Simulation summary

We ran rVV10 on As4Se5 (P2_1/m) and found that its average electron effective mass is 0.38 m0.
When MgZn3Se3Te (Amm2) is calculated with r2SCAN, the average electron effective mass is 0.15 m0.
When Y2Cl2IBr3 (P1) is calculated with rVV10 (remark: doubtful), the average electron effective mass is 1.17 m0.
When HgBe4STe4 (R3m) is calculated with HSEsol, the average electron effective mass is 0.47 m0.
We ran HLE17 on BaSrCa2Si2 (Pmn21) and found that its average electron effective mass is 0.33 m0.
We ran rev-vdW-DF2 on Ba3SrZn2P2Sb2 (Pm) (remark: doubtful) and found that its average electron effective mass is 0.53 m0.
When LaLuV2O8 (I-4m2) is calculated with r2SCAN+D3(BJ)-ATM, the average electron effective mass is 1.21 m0.
When Mg3CdHg2Se2Te4 (P1) is calculated with r2SCAN+D3(BJ), the average electron effective mass is 0.14 m0.
We ran LDA on HfSi2GeO8 (Immm) and found that its average electron effective mass is 0.37 m0.
We ran LDA on BaBi2S2O4 (C2) and found that its average electron effective mass is 0.28 m0.
When YScS3 (C2/m) is calculated with rVV10 (remark: doubtful), the average electron effective mass is 0.72 m0.
When InGaAl3N5 (R3m) is calculated with r2SCAN, the average electron effective mass is 0.27 m0.
When HgZn4S2Se3 (R3m) is calculated with r2SCAN, the average electron effective mass is 0.13 m0.
We ran PBEsol on In2GaAl2N5 (Cm) and found that its average electron effective mass is 0.16 m0.
We ran PBEsol+D3(BJ) on BeMg4Se5 (I-4) and found that its average electron effective mass is 0.18 m0.
When Ba3ZrSnPbO9 (P3m1) is calculated with LDA, the average electron effective mass is 0.30 m0.